{"formula": "Mg2Zn3Ga4", "sg": "Fmmm", "case": "(110) surface, 6.6 Å film", "xc": "DFT-r2SCAN", "mean distance to the nearest neighbour [Å]": 2.656, "shortest distance between two atoms [Å]": 2.437}
{"formula": "(110) Co1 Ti4 Zn3 surface", "sg": "No. 123", "case": "10.7 Å film", "xc": "DFT-PBEsol", "mean distance to the nearest neighbour [Å]": 2.583, "distance between the film's outermost nuclei [Å]": 8.710, "shortest distance between two atoms [Å]": 2.359}
{"formula": "CsRbTlSb", "sg": "Imm2", "case": "(100) surface, 4.6 Å film", "xc": "DFT-PBEsol", "mean distance to the nearest neighbour [Å]": 3.245, "distance between the film's outermost nuclei [Å]": 4.653, "shortest distance between two atoms [Å]": 2.802}
{"formula": "(100) Fe4 Ni1 Pd2 Pt2 surface", "sg": "No. 12", "case": "16.1 Å film", "xc": "DFT-r2SCAN", "mean distance to the nearest neighbour [Å]": 2.556, "distance between the film's outermost nuclei [Å]": 15.16, "shortest distance between two atoms [Å]": 2.442}
{"formula": "La3Ti2N6", "case": "(101) film, about 8 Å thick (on the ordered crystal's own axes), with V for the outermost Ti", "xc": "DFT-PBEsol", "mean distance to the nearest neighbour [Å]": 2.053, "height between the outermost atoms [Å]": 7.111, "distance from a replaced site to the nearest atom of the rest of the film [Å]": 1.752}
{"formula": "Al2BAs3", "case": "(010) film, about 11 Å thick (on the ordered crystal's own axes), with P for the outermost As", "xc": "DFT-PBEsol", "mean distance to the nearest neighbour [Å]": 2.172, "height between the outermost atoms [Å]": 9.304, "distance from a replaced site to the nearest atom of the rest of the film [Å]": 1.980}
{"formula": "(100) Ag2 Cu1 P1 S4 surface", "sg": "No. 82", "case": "5.5 Å film", "xc": "DFT-r2SCAN", "mean distance to the nearest neighbour [Å]": 2.160, "distance between the film's outermost nuclei [Å]": 6.009, "shortest distance between two atoms [Å]": 1.995}
{"formula": "TiSi", "sg": "Cmcm", "case": "(010) surface, 4.7 Å film", "xc": "DFT-r2SCAN", "mean distance to the nearest neighbour [Å]": 2.514, "distance between the film's outermost nuclei [Å]": 2.178, "shortest distance between two atoms [Å]": 2.514}
{"formula": "(010) Ag1 Ir1 Mo1 W1 surface", "sg": "No. 25", "case": "11.2 Å film", "xc": "DFT-r2SCAN", "mean distance to the nearest neighbour [Å]": 2.661, "distance between the film's outermost nuclei [Å]": 9.336, "shortest distance between two atoms [Å]": 2.563}
{"formula": "(110) half-Heusler ThRhSb surface", "case": "7.0 Å film", "xc": "DFT-r2SCAN", "mean distance to the nearest neighbour [Å]": 2.782, "distance between the film's outermost nuclei [Å]": 4.886, "shortest distance between two atoms [Å]": 2.673}
{"formula": "(100) Mn1 Sb2 Sr1 surface", "sg": "No. 129", "case": "8.7 Å film", "xc": "DFT-PBEsol", "remark": "not the ground state", "mean distance to the nearest neighbour [Å]": 2.806, "distance between the film's outermost nuclei [Å]": 6.467, "shortest distance between two atoms [Å]": 2.521}
{"formula": "(11-20) Cd2 Th1 surface", "sg": "No. 191", "case": "5.0 Å film", "xc": "DFT-r2SCAN", "mean distance to the nearest neighbour [Å]": 3.209, "distance between the film's outermost nuclei [Å]": 3.083, "shortest distance between two atoms [Å]": 3.166}